First-principles data

Formula  Case  Functional  Remark  Result
reaction Rh(acac)(cod)* → Rh(CH3C(O)CHC(CH2)O)(cod)* + H* on Rh(211) precovered with 7.9 O per nm²  1.78 nm² cell, acac: acetylacetonate, cod: 1,5-cyclooctadiene  r2SCAN+rVV10//rev-vdW-DF2  the same calculation in rev-vdW-DF2 missed its lab check on clean surfaces' barriers; the surface itself rearranges; the slab's lower magnetic state isn't used  reaction barrier measured from the adsorbed reactant 1.46 eV
decomposition of CH₃CH₂OH* to CH₂CH₂OH* + H* over Ir(111) in the presence of coadsorbed cyclopentadienyl (Cp) at 1.9 nm⁻²  surface cell area 1.61 nm²  optB88-vdW//rev-vdW-DF2  the same calculation in rev-vdW-DF2 missed its lab check on clean surfaces' barriers; the layer has a lower arrangement that the search missed  reaction barrier measured from the adsorbed reactant 0.95 eV; ETS − E(separately adsorbed products) 1.03 eV